Computed values

## Ca3MoO5 (P-1, #2)
r2SCAN results
remark: the magnetic order is undecided
maximum on-site magnetic moment: 1.09 μB
magnetisation μ_0M: 0.20 T
FM stabilisation energy against the most favourable competing order: 0.0 meV per magnetic atom